{"compound": "MnS2", "space_group": "Pa-3", "system": "spins alternating (001) planes", "method": "DFT-PBEsol", "maximum atom-resolved spin moment [μ_B]": 1.263, "E − EFM (FM-initialized reference) [meV per Mn atom]": 12.81, "observed": "MnS2 (pyrite, Pa-3): ordered moment 5 μB (for Mn)"}